Computed values

compound, symmetry, method, average net Bader charge per Na atom [e], average net Bader charge per Co atom [e], average net Bader charge per P atom [e], average net Bader charge per O atom [e]
NaCoPO4, Pnma, r2SCAN+U, 0.89, 1.47, 3.86, -1.56